Compound, Space group, System, Functional, Lattice constant a [Å], Lattice constant c [Å], Density [g/cm³], Mean distance to the nearest neighbour [Å], Shortest distance from S to its first shell of neighbours [Å], Longest distance from S to its first shell of neighbours [Å]
NbMoS3Se, P3m1, external pressure of 3 GPa, r2SCAN+D3(BJ), 3.253, 23.91, 5.519, 2.444, 2.402, 2.449